Relaxed structures from a DFT study of the aqueous cleavage of the Si-Si bond of Si(OH)3-SiH2SiH3 (a cluster model of silicon) by HF2⁻; 3 further explicit waters

They can include metastable forms and fragments. Learned potentials proposed many of the starting structures.

The reactants' complex (2 F, 15 H, 6 O and 3 Si atoms, charge -1, singlet), relaxed in B3LYP-D4 in a continuum of water:
26
pbc="F F F"
O -0.957 -0.678 -2.355
Si -0.458 -0.772 -0.796
O 1.18 -0.778 -0.643
O -1.075 0.553 -0.019
Si -1.226 -2.79 0.101
Si -0.8 -2.867 2.408
F 2.401 1.894 1.812
F 2.448 1.533 -0.46
O 0.196 2.792 -1.288
O -0.312 1.589 -3.692
O -0.087 1.024 2.431
H -0.723 0.129 -2.89
H 1.674 0.083 -0.611
H -0.751 0.73 0.908
H -2.69 -2.94 -0.126
H -0.544 -3.941 -0.556
H -1.605 -1.838 3.117
H -1.146 -4.198 2.976
H 0.638 -2.605 2.679
H 2.445 1.735 0.756
H 1.086 2.456 -1.033
H -0.405 2.181 -0.812
H 0.511 1.485 -4.194
H -0.064 2.122 -2.893
H 0.819 1.377 2.275
H -0.556 1.726 2.906

The products' complex (2 F, 15 H, 6 O and 3 Si atoms, charge -1, singlet), relaxed in B3LYP-D4 in a continuum of water:
26
pbc="F F F"
O 0.634 -0.982 1.561
Si -0.355 -1.38 0.344
O -0.106 -2.87 -0.254
O -0.377 -0.277 -0.846
Si -2.688 1.762 1.594
Si -3.335 1.568 -0.654
F -1.84 -1.494 0.973
F 2.486 0.639 1.06
O 2.409 -3.211 -1.094
O 0.836 2.054 -0.345
O 3.45 -0.706 -0.95
H -3.575 0.939 2.459
H 0.819 -3.058 -0.579
H 0.016 0.628 -0.694
H -2.823 3.182 2.018
H -1.283 1.346 1.817
H -3.529 0.153 -1.057
H -4.631 2.279 -0.835
H -2.337 2.201 -1.553
H 3.099 -0.175 -0.18
H 1.392 -0.327 1.396
H 2.922 -3.765 -0.486
H 1.286 2.399 -1.131
H 1.549 1.619 0.201
H 3.168 -0.217 -1.738
H 2.816 -2.306 -1.026

An intermediate (2 F, 15 H, 6 O and 3 Si atoms, charge -1, singlet), relaxed in B3LYP-D4 in a continuum of water:
26
pbc="F F F"
O -0.504 0.142 -0.957
Si 0.165 0.465 0.683
O 0.44 2.061 0.205
O -1.334 0.105 1.383
Si 1.901 -1.107 0.472
Si 3.878 0.107 0.112
F -2.4 1.218 -1.85
F 0.822 0.829 2.282
O -1.585 3.651 -0.905
O -1.215 -2.451 -1.483
O -2.824 -2.085 0.69
H -0.668 -0.812 -1.166
H 0.846 2.587 0.909
H -1.333 0.201 2.348
H 1.758 -2.073 -0.654
H 2.087 -1.912 1.714
H 4.1 1.081 1.215
H 5.088 -0.757 0.023
H 3.787 0.88 -1.158
H -1.864 -2.444 -0.735
H -0.829 3.196 -0.475
H -2.042 2.9 -1.336
H -1.5 0.725 -1.411
H -1.755 -2.476 -2.288
H -2.71 -2.739 1.396
H -2.307 -1.294 0.984

An intermediate (2 F, 15 H, 6 O and 3 Si atoms, charge -1, singlet), relaxed in B3LYP-D4 in a continuum of water:
26
pbc="F F F"
O -0.388 1.306 -0.063
Si -0.481 0.818 -1.62
O -2.041 0.72 -2.059
O 0.395 -0.515 -1.905
Si 2.422 0.255 1.479
Si 3.233 2.033 0.153
F 0.14 1.96 -2.563
F -0.599 -2.518 -0.601
O -3.029 -1.447 -0.751
O -2.342 -0.042 1.566
O -0.272 -1.618 1.612
H 0.368 0.949 0.475
H -2.548 -0.032 -1.657
H 0.085 -1.348 -1.448
H 2.955 0.707 2.825
H 3.482 -0.769 1.122
H 4.683 2.391 0.273
H 3.022 1.765 -1.303
H 2.499 3.31 0.421
H -1.853 0.664 1.097
H -2.217 -2.015 -0.744
H -0.382 -2.06 0.642
H -2.811 -0.516 0.844
H 0.53 -0.976 1.561
H -1.092 -1.017 1.711
H -3.757 -2.004 -1.066
